YCuS2 [Pnma], (100) surface, ending in CuS over Y, from the bulk band edges
functional: HSE06
ionisation energy: 6.77 eV